{"compound": "beta-SrCN2", "space_group": "R-3m", "method": "r²SCAN", "splitting of the top two valence bands [eV]": 0.00}
{"compound": "C32H30N10O4S2", "space_group": "P-1", "method": "r²SCAN+rVV10", "splitting of the top two valence bands [eV]": 0.00}
{"compound": "CdGaPS", "space_group": "R3m", "method": "r²SCAN", "splitting of the top two valence bands [eV]": 0.00}
{"compound": "Hf15SiO32", "space_group": "P1", "method": "r²SCAN", "splitting of the top two valence bands [eV]": 0.15}
{"compound": "C9H12N4S2", "space_group": "Fdd2", "method": "r²SCAN+rVV10", "splitting of the top two valence bands [eV]": 0.00}
{"compound": "Rb4CdCl6", "space_group": "R-3c", "method": "r²SCAN+rVV10", "splitting of the top two valence bands [eV]": 0.00}
{"compound": "SnF4", "space_group": "I41/a", "method": "r²SCAN", "splitting of the top two valence bands [eV]": 0.00}
{"compound": "BiSbTe3", "space_group": "R3m", "method": "r²SCAN+rVV10", "splitting of the top two valence bands [eV]": 0.97}
{"compound": "CuGaSnS4", "space_group": "I-4", "method": "r²SCAN", "splitting of the top two valence bands [eV]": 0.00}
{"compound": "RuBi4Cl2", "space_group": "I4/m", "method": "r²SCAN+rVV10", "splitting of the top two valence bands [eV]": 0.14}
{"compound": "RbTiIO6", "space_group": "P312", "method": "r²SCAN", "splitting of the top two valence bands [eV]": 0.17}
{"compound": "Zn2MoO4(SeO3)", "space_group": "P21", "method": "r²SCAN", "splitting of the top two valence bands [eV]": 0.00}